According to r2SCAN+rVV10, orthorhombic CuBe4BTe6 (#21) has a ρ_calc of 5.49 g/cm³ and an E_coh per atom of 3.67 eV/atom.
According to r2SCAN meta-GGA, LiMgScNb6O11 (P21/m) has a ρ_calc of 5.59 g/cm³ and an E_coh per atom of 6.58 eV/atom.
According to r2SCAN+rVV10, trigonal TeSe2 (#164) has a ρ_calc of 5.76 g/cm³, a formation energy ΔEcp relative to the most competing phases of 12 meV/atom and an E_coh per atom of 2.64 eV/atom.
According to r2SCAN meta-GGA, cubic Cu-Al compound CuAl (#221) has a ρ_calc of 5.82 g/cm³, a formation energy ΔEcp relative to the most competing phases of 69 meV/atom, an E_coh per atom of 3.91 eV/atom and an electronic DOS g(EF) of 0.26 per eV per atom. Experiment gives CuAl (η, C2/m) a density of 5.31 g/cm³.
At the r2SCAN meta-GGA level, Ba2Au2Zn (Immm) shows a ρ_calc of 8.18 g/cm³, an E_coh per atom of 3.09 eV/atom and an electronic DOS g(EF) of 0.398 per eV per atom.
According to r2SCAN meta-GGA, orthorhombic KAuC (potassium gold carbide) (#63) has a ρ_calc of 5.57 g/cm³, a formation energy ΔEcp relative to the most competing phases of 42 meV/atom, an E_coh per atom of 4.16 eV/atom and an electronic DOS g(EF) of 0.18 per eV per atom.
According to r2SCAN meta-GGA, monoclinic SiO2 (#12) has a ρ_calc of 2.30 g/cm³, a formation energy ΔEcp relative to the most competing phases of 26 meV/atom and an E_coh per atom of 6.44 eV/atom. Experiment gives SiO2 (amorphous, fused quartz) a density of 2200 kg/m³, or 2.2 g/cm³ (298 K). Experiment gives SiO2 (phase not stated) a cohesive energy of 433 kcal/mol.
At the r2SCAN meta-GGA level, Zr4BN (C2/m) shows a ρ_calc of 6.42 g/cm³, a formation energy ΔEcp relative to the most competing phases of 80 meV/atom, an E_coh per atom of 6.50 eV/atom and an electronic DOS g(EF) of 0.67 per eV per atom.
At the r2SCAN+rVV10 level, trigonal InGeAsO6 (#149) shows a ρ_calc of 6.35 g/cm³, a formation energy ΔEcp relative to the most competing phases of -13 meV/atom and an E_coh per atom of 4.75 eV/atom.
At the DFT (PBEsol) level, Nb3RuPtB4 (Pmmn) shows a ρ_calc of 10.19 g/cm³, a formation energy ΔEcp relative to the most competing phases of 61 meV/atom and an electronic DOS g(EF) of 0.46 per eV per atom.
According to r2SCAN+rVV10, Mg2Al2Se5 (P-3m1) has a ρ_calc of 3.97 g/cm³, a formation energy ΔEcp relative to the most competing phases of 17 meV/atom and an E_coh per atom of 3.94 eV/atom.
At the DFT-LDA level, orthorhombic Zr-Ir-Au-Zn compound Zr2IrAu2Zn (#38) shows a ρ_calc of 13.53 g/cm³, a formation energy ΔEcp relative to the most competing phases of 68 meV/atom and an electronic DOS g(EF) of 0.29 per eV per atom.
At the r2SCAN meta-GGA level, B2O3 (P1) shows a ρ_calc of 1.71 g/cm³, a formation energy ΔEcp relative to the most competing phases of 38 meV/atom and an E_coh per atom of 6.69 eV/atom. When B2O3 (amorphous) is measured, the density is 1.84 g/cm³ (glass, relative density). When B2O3 (phase not stated) is measured, the cohesive energy is 6.18 eV per atom.
At the r2SCAN+U level, tetragonal BaLa2Fe2O7 (barium lanthanum iron oxide) (#139) shows a ρ_calc of 6.57 g/cm³ and a formation energy ΔEcp relative to the most competing phases of -15 meV/atom.
According to rev-vdW-DF2, monoclinic PtSe4 (platinum selenide) (#14) has a ρ_calc of 7.58 g/cm³, a formation energy ΔEcp relative to the most competing phases of 63 meV/atom and an electronic DOS g(EF) of 0.22 per eV per atom.
At the r2SCAN meta-GGA level, ThMnRh2 (Fm-3m) shows a ρ_calc of 10.97 g/cm³, a formation energy ΔEcp relative to the most competing phases of 136 meV/atom, an E_coh per atom of 5.62 eV/atom and an electronic DOS g(EF) of 0.51 per eV per atom.
According to r2SCAN meta-GGA, cubic Ca-Al compound Ca3Al (#221) has a ρ_calc of 1.92 g/cm³, an E_coh per atom of 2.51 eV/atom and an electronic DOS g(EF) of 0.952 per eV per atom. Experimentally, Ca3Al (amorphous) has a density of 1.8 g/cm³.
According to r2SCAN meta-GGA, rhombohedral Ca2AlTaO6 (calcium aluminum tantalum oxide) (#148) has a ρ_calc of 5.74 g/cm³, a formation energy ΔEcp relative to the most competing phases of 10 meV/atom and an E_coh per atom of 6.63 eV/atom.
According to r2SCAN meta-GGA, orthorhombic Y3AlO6 (yttrium aluminum oxide) (#36) has a ρ_calc of 4.96 g/cm³, a formation energy ΔEcp relative to the most competing phases of 15 meV/atom and an E_coh per atom of 7.04 eV/atom.
At the r2SCAN meta-GGA level, trigonal Ce6InO12 (cerium indium oxide) (#164) shows a ρ_calc of 6.91 g/cm³, a formation energy ΔEcp relative to the most competing phases of 84 meV/atom, an E_coh per atom of 6.61 eV/atom and an electronic DOS g(EF) of 0.62 per eV per atom.
At the r2SCAN meta-GGA level, Pb2Sc6N3S2 (P-3m1) shows a ρ_calc of 5.88 g/cm³, a formation energy ΔEcp relative to the most competing phases of 100 meV/atom, an E_coh per atom of 5.50 eV/atom and an electronic DOS g(EF) of 0.49 per eV per atom.
According to r2SCAN meta-GGA, hexagonal TiNb2B6 (titanium niobium boride) (#191) has a ρ_calc of 6.12 g/cm³, a formation energy ΔEcp relative to the most competing phases of -2 meV/atom, an E_coh per atom of 6.96 eV/atom and an electronic DOS g(EF) of 0.24 per eV per atom.
According to r2SCAN+rVV10, monoclinic CdBe3S4 (cadmium beryllium sulfide) (#4) has a ρ_calc of 3.37 g/cm³, a formation energy ΔEcp relative to the most competing phases of 33 meV/atom and an E_coh per atom of 4.25 eV/atom.
According to r2SCAN meta-GGA, 6H-SiC (#186) has a ρ_calc of 3.22 g/cm³, a formation energy ΔEcp relative to the most competing phases of -54 meV/atom and an E_coh per atom of 6.44 eV/atom. Measurements on it find a density of 3.2 g/cm³ (α (6H)) and a cohesive energy of 6.34 eV per atom (6H).